crystal, symmetry, case, theory, remark, result, expt.
zinc-blende BP, F-43m, -, r2SCAN, "of the electrons alone, at long wavelengths", refractive index 2.95, refractive index 3
orthorhombic CsTbCdSe3, "Cmcm, No. 63", at the r2SCAN+rVV10 geometry, DD-RSH-CAM, 4f levels left out, theoretical direct band gap 3.78 eV, "band gap 2.6 eV (single crystal, (001) face)"
L12 Ni3Al, -, -, rev-vdW-DF2, -, K_0 190 GPa, bulk modulus 179.3 GPa (L1_2)
cubic Y2O3, Ia-3, on the r2SCAN structure, LAK, -, theoretical direct band gap 4.78 eV, band gap 5.6 eV (approximate value)